Relaxed structures from a DFT study of Sn on In's site at the In core of the 90° Shockley partial in InP (F-43m)

They can include metastable forms and reference structures, such as a clean host or a free molecule. Learned potentials proposed many of the starting structures, and made any amorphous part.

The defect in the dipole's cell (In287P288Sn, charge +3), relaxed in r2SCAN:
576
Lattice="20.4103 -20.5032 0.021 22.9027 20.5032 -0.0398 0 0 16.707" pbc="T T T"
In 23.6 -16.652 0.02
P 23.504 -14.096 0.01
P 11.414 -10.678 0.024
P 28.301 -7.253 -0.001
In 8.948 -6.383 0.018
In 30.702 -6.421 0.018
P 30.782 -3.858 0.005
P 37.696 -3.923 -0.002
P 8.852 -3.815 0.022
In 3.956 -2.984 0.015
In 1.107 0.428 0.011
P 36.879 2.934 -0.007
In 17.403 3.924 -0.012
P 24.598 6.424 -0.012
P 31.879 6.357 0.038
P 17.442 6.456 -0.001
In 34.304 7.239 -0.006
In 19.841 7.296 -0.01
In 27.021 7.268 -0.004
P 12.647 9.812 -0.016
P 19.841 9.84 0
P 27.052 9.828 -0.008
In 15.044 10.645 0.028
In 22.239 10.699 -0.012
In 29.471 10.679 0.008
P 29.44 13.246 -0.012
P 22.182 13.254 -0.017
In 17.395 14.035 -0.007
In 24.586 14.104 -0.02
P 24.453 16.66 -0.035
In 19.642 17.497 -0.031
P 3.539 -0.444 0.084
In 8.156 0.439 0.096
In 31.865 3.778 0.11
P 15.007 13.187 0.085
In 14.695 0.654 0.185
In 33.187 -3.081 0.286
P 33.936 -0.612 0.901
Sn 12.123 0.648 1.461
P 36.009 -0.626 1.742
P 12.757 -3.741 1.94
In 12.668 -6.336 2.034
In 15.28 -2.97 2.042
P 30.045 -0.494 2
P 22.96 -0.432 2.031
In 40.858 0.448 2.047
In 25.402 0.45 1.976
P 11.433 3.048 2.011
In 6.731 3.911 2.049
In 9.045 7.305 2.031
P 17.625 -17.509 2.094
In 20.032 -16.648 2.103
P 19.91 -14.095 2.097
P 27.074 -14.053 2.077
In 15.027 -13.277 2.1
In 22.311 -13.239 2.098
P 15.035 -10.695 2.096
P 22.283 -10.683 2.088
P 29.445 -10.666 2.077
In 31.852 -9.879 2.084
In 10.21 -9.781 2.116
In 17.463 -9.841 2.091
In 24.678 -9.816 2.089
P 17.521 -7.271 2.087
P 24.718 -7.262 2.082
P 31.843 -7.348 2.089
P 10.227 -7.188 2.102
In 19.948 -6.419 2.083
In 27.117 -6.413 2.082
P 20.104 -3.855 2.078
P 27.223 -3.856 2.069
P 5.218 -3.823 2.111
In 36.516 -3.138 2.101
In 22.531 -2.973 2.068
In 29.622 -3.034 2.089
In 7.632 -2.933 2.145
P 15.929 -0.471 2.089
In 18.309 0.438 2.07
P 4.383 2.977 2.081
P 18.516 2.988 2.071
P 25.707 2.997 2.056
In 35.544 3.715 2.079
In 28.165 3.827 2.068
In 20.918 3.866 2.071
In 13.798 3.99 2.051
P 35.505 6.313 2.07
P 21.007 6.418 2.078
P 28.24 6.394 2.079
P 13.838 6.504 2.078
In 30.675 7.234 2.131
In 16.252 7.286 2.086
In 23.412 7.288 2.079
P 16.246 9.822 2.111
P 23.436 9.844 2.079
P 30.702 9.817 2.096
In 18.64 10.675 2.089
In 25.848 10.698 2.08
P 18.587 13.222 2.091
P 25.81 13.259 2.072
In 20.974 14.092 2.075
In 28.223 14.118 2.079
P 20.841 16.646 2.059
In 23.227 17.513 2.054
P 22.859 20.06 2.064
In 34.226 -6.529 2.22
In 4.764 0.434 2.155
P 33.031 2.884 2.248
P 7.225 -0.393 2.29
P 34.166 -3.995 2.408
In 32.35 0.417 2.647
P 12.341 -0.41 3.825
In 28.828 0.432 4.034
In 37.088 0.427 3.993
In 11.613 -2.914 4.072
P 26.439 -0.435 4.124
P 39.571 -0.436 4.062
In 14.738 0.447 4.119
In 21.835 0.443 4.149
P 14.943 2.997 4.104
P 36.85 2.97 4.15
In 39.289 3.835 4.134
In 17.34 3.862 4.144
In 24.511 3.865 4.149
In 10.228 3.964 4.127
P 10.255 6.492 4.11
P 24.443 16.651 4.146
In 19.641 17.529 4.135
P 21.23 -17.521 4.19
In 23.621 -16.656 4.196
P 16.275 -14.108 4.183
P 23.503 -14.105 4.186
In 18.693 -13.252 4.183
In 25.889 -13.239 4.181
P 11.417 -10.686 4.196
P 18.675 -10.69 4.178
P 25.851 -10.692 4.176
In 28.243 -9.858 4.169
In 13.83 -9.787 4.175
In 21.088 -9.835 4.177
P 21.139 -7.274 4.17
P 28.246 -7.321 4.171
P 13.861 -7.194 4.155
In 30.659 -6.584 4.184
In 16.315 -6.399 4.168
In 23.544 -6.403 4.168
In 9.024 -6.262 4.192
P 30.639 -4.063 4.162
P 37.706 -3.899 4.203
P 16.441 -3.827 4.165
P 23.685 -3.846 4.159
P 9.059 -3.644 4.197
In 3.941 -2.993 4.192
In 18.915 -2.995 4.162
In 26.092 -2.981 4.156
P 19.406 -0.461 4.17
P 3.57 -0.445 4.22
In 1.151 0.434 4.174
P 29.353 2.95 4.18
P 22.085 2.993 4.158
P 7.865 3.093 4.153
P 17.414 6.407 4.17
P 24.613 6.424 4.161
P 31.876 6.35 4.243
In 34.307 7.227 4.164
In 12.645 7.321 4.162
In 19.816 7.268 4.164
In 27.036 7.282 4.164
P 12.638 9.848 4.171
P 19.83 9.816 4.172
P 27.077 9.851 4.164
In 15.051 10.63 4.206
In 22.228 10.686 4.167
In 29.499 10.724 4.175
P 22.177 13.241 4.162
P 29.505 13.31 4.16
In 17.396 14.051 4.186
In 24.579 14.096 4.158
In 31.85 3.771 4.332
P 15.027 13.163 4.262
In 8.311 0.579 4.415
In 32.925 -3.119 4.487
P 32.25 -0.631 5.126
In 10.839 0.659 5.606
P 30.17 -0.629 5.945
P 36.125 -0.5 6.137
P 20.105 -3.854 6.248
In 29.582 -3.122 6.235
P 15.768 -0.467 6.247
In 18.242 0.437 6.231
In 40.824 0.434 6.153
In 25.357 0.464 6.243
P 18.477 2.985 6.244
P 25.684 3.007 6.249
P 11.425 3.077 6.177
In 13.791 3.919 6.151
In 20.9 3.856 6.242
In 28.129 3.858 6.242
P 13.836 6.449 6.232
In 9.056 7.295 6.215
In 23.407 7.275 6.248
P 25.805 13.245 6.244
In 20.975 14.099 6.247
In 28.218 14.099 6.243
P 20.838 16.656 6.227
In 23.225 17.523 6.232
P 22.86 20.073 6.208
P 17.603 -17.518 6.266
In 20.019 -16.661 6.275
P 19.9 -14.105 6.275
P 27.083 -14.061 6.28
In 15.069 -13.231 6.271
In 22.305 -13.249 6.275
P 15.051 -10.661 6.259
P 22.275 -10.692 6.268
P 29.449 -10.67 6.257
In 31.851 -9.862 6.288
In 10.213 -9.782 6.283
In 17.477 -9.825 6.264
In 24.671 -9.826 6.261
P 17.528 -7.26 6.252
P 24.705 -7.274 6.259
P 31.844 -7.328 6.296
P 10.227 -7.186 6.279
In 19.954 -6.415 6.258
In 27.106 -6.444 6.262
In 12.659 -6.317 6.257
P 27.188 -3.892 6.256
P 5.209 -3.847 6.269
P 12.724 -3.709 6.262
In 7.618 -2.951 6.272
In 15.242 -3.012 6.278
In 22.534 -2.977 6.25
In 36.508 -3.046 6.275
P 22.942 -0.436 6.257
In 4.662 0.433 6.341
P 4.388 2.983 6.27
In 35.638 3.84 6.279
In 6.747 3.9 6.27
P 20.996 6.409 6.252
P 28.229 6.417 6.261
P 35.554 6.401 6.255
In 16.238 7.274 6.254
In 30.661 7.262 6.307
P 16.243 9.811 6.292
P 23.432 9.832 6.253
P 30.697 9.838 6.271
In 18.64 10.66 6.26
In 25.845 10.684 6.252
P 18.595 13.206 6.264
In 34.236 -6.521 6.365
P 7.057 -0.447 6.393
P 33.217 2.94 6.43
P 34.19 -3.98 6.483
In 33.845 0.465 6.821
P 10.858 -0.361 8.106
In 29.129 0.438 8.187
In 37.364 0.404 8.17
P 25.872 -10.651 8.35
In 28.272 -9.81 8.343
P 28.303 -7.26 8.349
P 13.885 -7.232 8.325
In 16.33 -6.423 8.347
In 23.547 -6.401 8.349
P 16.478 -3.854 8.343
P 23.693 -3.839 8.342
In 18.932 -3.001 8.34
In 26.102 -2.958 8.338
In 11.298 -2.914 8.294
P 19.338 -0.457 8.338
P 39.752 -0.453 8.285
P 26.637 -0.431 8.256
In 21.763 0.444 8.328
In 15.07 0.684 8.331
P 36.879 2.935 8.347
P 7.938 2.987 8.338
P 22.063 2.99 8.335
P 29.387 2.978 8.308
P 14.911 3.155 8.319
In 39.292 3.85 8.328
In 10.258 3.948 8.257
In 17.37 3.911 8.334
In 24.49 3.871 8.334
P 17.418 6.442 8.348
P 24.595 6.424 8.343
P 10.252 6.474 8.306
In 34.304 7.242 8.347
In 12.652 7.273 8.323
In 19.827 7.283 8.342
P 12.65 9.804 8.338
P 27.054 9.832 8.346
In 22.234 10.694 8.341
P 22.182 13.25 8.337
P 29.449 13.256 8.341
In 17.394 14.033 8.347
In 24.587 14.103 8.333
P 24.461 16.66 8.318
In 19.641 17.496 8.323
P 21.225 -17.521 8.364
In 23.615 -16.653 8.373
P 16.279 -14.094 8.364
P 23.511 -14.097 8.362
In 18.697 -13.242 8.364
In 25.887 -13.196 8.353
P 11.413 -10.674 8.376
P 18.673 -10.679 8.358
In 13.837 -9.813 8.351
In 21.087 -9.828 8.356
P 21.137 -7.266 8.351
In 8.96 -6.367 8.371
In 30.702 -6.422 8.372
P 30.782 -3.86 8.358
P 37.695 -3.926 8.351
P 8.879 -3.794 8.374
In 3.966 -2.983 8.366
P 3.556 -0.442 8.442
In 1.12 0.43 8.366
In 8.308 0.433 8.411
P 31.879 6.358 8.391
In 27.02 7.27 8.351
P 19.834 9.829 8.352
In 15.044 10.642 8.382
In 29.474 10.686 8.361
P 15.007 13.184 8.439
In 31.866 3.778 8.464
In 33.186 -3.082 8.64
P 33.935 -0.613 9.255
P 36.008 -0.627 10.096
P 12.725 -3.759 10.311
In 25.385 0.448 10.337
In 11.515 0.653 10.301
P 17.628 -17.508 10.445
P 19.913 -14.095 10.449
P 27.081 -14.056 10.428
In 22.315 -13.241 10.449
P 15.032 -10.69 10.446
P 22.285 -10.685 10.441
P 29.447 -10.664 10.43
In 31.856 -9.883 10.438
In 17.46 -9.836 10.448
In 24.682 -9.82 10.441
P 31.845 -7.351 10.442
P 17.515 -7.263 10.449
P 24.721 -7.266 10.434
In 12.658 -6.351 10.393
In 19.945 -6.416 10.439
In 27.12 -6.419 10.433
P 20.095 -3.85 10.439
P 27.227 -3.862 10.422
In 15.229 -3.004 10.397
In 22.526 -2.975 10.425
In 29.623 -3.036 10.442
P 15.748 -0.454 10.443
P 30.049 -0.496 10.354
P 22.935 -0.432 10.402
In 18.22 0.437 10.43
In 40.856 0.448 10.397
P 4.401 2.977 10.434
P 18.474 2.984 10.422
P 25.701 2.993 10.409
P 11.369 3.144 10.411
In 35.544 3.716 10.433
In 28.161 3.824 10.421
In 6.75 3.908 10.405
In 20.893 3.86 10.421
P 35.505 6.314 10.422
P 20.994 6.412 10.432
P 28.236 6.391 10.432
P 13.828 6.468 10.431
In 9.048 7.307 10.389
In 16.239 7.273 10.446
In 23.402 7.284 10.431
P 23.433 9.841 10.432
P 30.698 9.814 10.449
In 18.635 10.667 10.443
In 25.846 10.699 10.433
P 18.585 13.216 10.444
P 25.814 13.261 10.425
In 20.972 14.088 10.428
In 28.228 14.124 10.431
P 20.841 16.643 10.411
In 23.228 17.511 10.405
P 22.856 20.058 10.408
In 20.036 -16.648 10.453
In 15.026 -13.273 10.452
In 10.206 -9.786 10.47
P 10.218 -7.193 10.46
P 5.232 -3.813 10.465
In 36.516 -3.138 10.454
In 7.647 -2.92 10.495
In 4.82 0.438 10.492
In 13.777 3.946 10.467
In 30.672 7.231 10.484
P 16.241 9.81 10.464
In 34.226 -6.53 10.573
P 7.309 -0.366 10.612
P 33.032 2.884 10.602
P 34.166 -3.996 10.761
In 32.353 0.417 11.002
In 37.089 0.428 12.345
P 12.329 -0.492 12.385
P 39.572 -0.437 12.412
In 28.828 0.43 12.385
P 21.232 -17.521 12.539
In 23.625 -16.658 12.545
P 16.275 -14.107 12.534
P 23.506 -14.106 12.537
In 18.694 -13.252 12.534
In 25.892 -13.242 12.533
P 11.416 -10.688 12.549
P 18.676 -10.69 12.529
P 25.852 -10.695 12.528
In 28.244 -9.86 12.523
In 13.831 -9.789 12.529
In 21.089 -9.836 12.528
P 21.14 -7.276 12.521
P 28.248 -7.323 12.524
P 13.858 -7.197 12.513
In 30.66 -6.584 12.536
In 16.305 -6.38 12.528
In 23.546 -6.407 12.52
P 30.641 -4.064 12.515
P 23.686 -3.85 12.511
P 16.416 -3.798 12.528
In 3.941 -2.99 12.542
In 11.586 -2.988 12.472
In 18.895 -2.987 12.518
In 26.093 -2.986 12.507
P 3.575 -0.442 12.536
P 19.299 -0.441 12.546
P 26.441 -0.44 12.473
In 1.154 0.434 12.509
In 21.762 0.44 12.501
P 29.353 2.948 12.531
P 14.935 3.006 12.507
P 22.067 2.987 12.504
P 36.851 2.97 12.502
P 7.862 3.108 12.526
In 39.29 3.836 12.485
In 17.34 3.865 12.521
In 24.497 3.858 12.497
In 10.213 4.012 12.548
P 17.408 6.409 12.53
P 24.606 6.418 12.512
P 10.245 6.528 12.49
In 34.307 7.225 12.518
In 12.649 7.314 12.522
In 19.811 7.266 12.522
In 27.029 7.277 12.516
P 12.642 9.843 12.523
P 19.828 9.815 12.527
P 27.071 9.845 12.516
In 22.226 10.685 12.521
In 29.494 10.718 12.529
P 22.177 13.24 12.515
P 29.496 13.302 12.515
In 17.397 14.051 12.538
In 24.579 14.096 12.511
P 24.444 16.651 12.497
In 19.641 17.528 12.486
In 9.013 -6.276 12.554
P 37.706 -3.9 12.555
P 9.035 -3.66 12.564
In 14.691 0.475 12.575
P 31.875 6.348 12.596
In 15.053 10.629 12.561
P 15.028 13.162 12.614
In 31.849 3.769 12.685
In 32.927 -3.12 12.84
In 8.338 0.599 12.79
P 32.252 -0.632 13.479
In 10.811 0.611 14.111
P 30.171 -0.629 14.296
P 36.127 -0.5 14.491
In 40.827 0.433 14.502
P 17.602 -17.519 14.617
In 20.017 -16.663 14.623
P 19.901 -14.106 14.625
P 27.075 -14.056 14.639
In 22.305 -13.251 14.625
In 15.071 -13.233 14.624
P 15.052 -10.664 14.612
P 22.276 -10.693 14.619
P 29.446 -10.659 14.62
In 31.851 -9.861 14.638
In 10.211 -9.789 14.637
In 17.477 -9.823 14.614
In 24.672 -9.828 14.614
P 17.527 -7.257 14.6
P 24.707 -7.276 14.612
P 31.845 -7.327 14.648
P 10.224 -7.196 14.636
In 19.954 -6.413 14.606
In 27.107 -6.445 14.614
In 12.662 -6.339 14.627
P 5.195 -3.851 14.624
P 20.102 -3.853 14.593
P 27.189 -3.893 14.608
P 12.728 -3.74 14.644
In 29.584 -3.122 14.588
In 22.53 -2.979 14.598
In 36.509 -3.046 14.628
In 7.596 -2.941 14.634
In 15.231 -2.95 14.648
P 22.929 -0.437 14.584
In 18.128 0.438 14.647
In 25.347 0.462 14.581
P 4.372 2.981 14.627
P 18.486 2.978 14.604
P 25.68 3.004 14.595
P 11.434 3.053 14.552
In 35.639 3.839 14.632
In 6.725 3.905 14.633
In 13.806 3.914 14.59
In 20.902 3.852 14.597
In 28.125 3.854 14.591
P 13.834 6.448 14.593
P 20.997 6.406 14.606
P 28.226 6.413 14.612
P 35.555 6.4 14.608
In 9.047 7.309 14.596
In 16.237 7.271 14.623
In 23.406 7.273 14.601
P 16.243 9.81 14.648
P 23.431 9.83 14.606
P 30.695 9.833 14.624
In 18.639 10.661 14.616
In 25.843 10.681 14.605
P 18.595 13.208 14.617
P 25.8 13.241 14.598
In 20.975 14.1 14.6
In 28.211 14.095 14.599
P 20.837 16.657 14.579
In 23.224 17.524 14.582
P 22.865 20.075 14.55
In 34.237 -6.52 14.718
P 7.01 -0.44 14.718
P 15.649 -0.398 14.746
In 4.627 0.428 14.675
In 30.659 7.258 14.659
P 34.191 -3.979 14.836
P 33.217 2.939 14.783
In 33.846 0.465 15.174
P 10.575 -0.435 16.492
In 29.128 0.438 16.536
In 37.367 0.403 16.524
In 11.272 -2.95 16.646
P 39.758 -0.451 16.638
P 26.636 -0.429 16.595
In 10.266 3.924 16.627
P 21.213 -17.523 16.718
P 16.279 -14.096 16.717
In 18.698 -13.244 16.715
In 25.879 -13.192 16.71
P 18.674 -10.681 16.707
P 25.869 -10.647 16.706
In 13.84 -9.821 16.708
In 21.088 -9.829 16.707
In 28.267 -9.801 16.703
P 21.138 -7.267 16.699
P 13.894 -7.245 16.686
In 16.334 -6.418 16.696
In 23.547 -6.4 16.7
P 16.485 -3.855 16.682
P 23.693 -3.838 16.689
In 18.935 -2.999 16.69
In 26.102 -2.957 16.688
P 19.369 -0.462 16.668
In 21.778 0.446 16.664
P 7.923 2.999 16.697
P 22.075 2.991 16.686
P 29.386 2.978 16.659
P 15.001 3.152 16.69
In 39.293 3.848 16.681
In 24.497 3.872 16.686
P 10.253 6.456 16.667
In 12.647 7.282 16.679
